With DFT-LDA, we obtain for a sheet of TaS2 (two layers, turned 180°, S over Ta) an electronic DOS in a window of about ±0.2 eV centered on the Fermi energy of 0.710 states/eV per atom.
Calculations on a two-dimensional (2D) nanosheet of YInCl2 (bilayer, parallel stacking, Cl over Cl) with PBE+D3(BJ) yield an electronic DOS in a window of about ±0.2 eV centered on the Fermi energy of 0.979 states/eV per atom and an interlayer binding energy of the bilayer of 0.191 J/m^2.
With DFT (PBE), we obtain for a two-dimensional (2D) nanosheet of TiSe2 an electronic DOS in a window of about ±0.2 eV centered on the Fermi energy of 0.306 states/eV per atom.
Calculations on a two-dimensional (2D) nanosheet of VTe2 (bilayer, parallel stacking, Te above a hollow site) with DFT-LDA (remark: doubtful) yield an electronic DOS in a window of about ±0.2 eV centered on the Fermi energy of 0.763 states/eV per atom and a spin polarization P close to the Fermi level of -7.10 %.